DFT results

Formula & Symmetry & Case & Method & Density of states within about 0.4 eV of the Fermi level [states/eV per atom] \\
\hline
TiVMoCo & F-43m & neutral Ti vacancy, 32-atom cell & r²SCAN & 0.714 \\